{"formula": "Ba2MgSeO6", "sg": "Fm-3m", "xc": "MN15", "computed band gap [eV]": 5.4}
{"formula": "BaCu2Al", "sg": "R-3m, no. 166", "case": "under uniaxial strain of +0.75% in the [0001] direction", "xc": "r2SCAN+D3(BJ)", "computed band gap [eV]": 0.0}
{"formula": "MgHgZnSe3", "sg": "P3m1", "case": "-2% biaxial strain in the (11-20) plane", "xc": "r2SCAN+D4", "computed band gap [eV]": 0.7}
{"formula": "Sc3NiZn2", "sg": "P4/mmm", "xc": "HSE03", "computed band gap [eV]": 0.0}
{"formula": "LaYAg2Te4", "sg": "P21", "xc": "HISS", "computed band gap [eV]": 1.6}
{"formula": "Te2P2S", "sg": "R-3m, no. 166", "xc": "vdW-DF3-opt2", "computed band gap [eV]": 0.4}
{"formula": "RbKZnO2", "sg": "I4mm, no. 107", "xc": "DSH+SOC", "computed band gap [eV]": 5.4}
{"formula": "Cs2NaCdF6", "sg": "Fm-3m, no. 225", "case": "biaxial ε∥ = +1.2%, (001) plane", "xc": "DFT-r2SCAN", "computed band gap [eV]": 0.0}
{"formula": "monoclinic wolframite-type CuWO4", "case": "biaxial ε∥ = +2%, (010) plane", "xc": "DFT-HSE06", "remark": "not the ground state", "computed band gap [eV]": 3.1, "experimental value": "unstrained CuWO4 (P-1): band gap 2.3 eV"}
{"formula": "Ta4Rh3Au", "sg": "I4/mmm, no. 139", "xc": "DFT-HSE06", "computed band gap [eV]": 0.0}
{"formula": "CaWS4", "sg": "I4_1/a, no. 88", "xc": "DFT (LDA)", "computed band gap [eV]": 0.8}
{"formula": "SrPtGe3", "sg": "I4mm, no. 107", "case": "at p = 5 GPa", "xc": "DFT-HSE06", "computed band gap [eV]": 0.0, "experimental value": "SrPtGe3 (BaNiSn3 type, I4mm) at ambient pressure: band gap 0 eV (a metal, no gap)"}